Within r2SCAN+rVV10, polar orthorhombic (Pca21) ZrO₂ with Lu on 6.25% of the cation sites and compensating vacancies on 1.56% of the O sites (in-plane cell vectors of the polar phase's (001) plane scaled by +2% biaxial strain, own orientation of lowest energy, one special quasi-random Zr₃₀Lu₂O₆₃ cell) is found to have a mean atomic charge of Lu from Bader analysis of 2.21 e, a mean atomic charge of Zr from Bader analysis of 2.69 e and a mean atomic charge of O from Bader analysis of -1.35 e.